Computed values

r2SCAN+rVV10 predicts that Pt_1 on Ir(110) (remark: this method missed its lab check on metal adatoms; the program warned about an electronic state; the slab's magnetism may be an artefact) has an adsorption energy referenced to the isolated gas-phase atom (negative if bound) of -6.323 eV.